{"compound": "(0001) face of ruthenium with 25% of its hcp hollows filled by oxygen in a 2×2 superstructure", "system": "surface Ru atom (bonded to O and 9 Ru, and to 2 C and Cr of the adsorbate; 0.9 Å below the adsorbate-free surface's top heavy atom) beside reacted Cr(CO)6 (split into C5CrO5 (on Ru) and CO (on Ru)), coverage 0.99 per nm²", "method": "r2SCAN ΔSCF on r2SCAN+rVV10 geometries", "remark": "its lab check passed, but had no case like this; other products may be lower", "Ru 3d5/2 core-level binding energy (CLBE, Fermi-level reference, aligned to one measured peak) [eV]": 280.17, "ruthenium 3d5/2 core-electron binding energy shift (ΔCEBE) from the same level in the substrate [eV]": 0.17, "initial-state contribution to the substrate-referenced ruthenium 3d5/2 binding-energy shift [eV]": 0.17, "final-state contribution to the Ru 3d5/2 core-level shift relative to the substrate peak [eV]": 0.00}